Computed values

In2GaAlN4 (Pm) (+2% uniaxial strain along [010], other dimensions held) was studied in GLLB-SC, where its hole effective mass (harmonic mean over directions) equals 0.410 m_e.
BBe2H2KO3 (R32) was studied in PBE, where its hole effective mass (harmonic mean over directions) equals 2.232 m_e.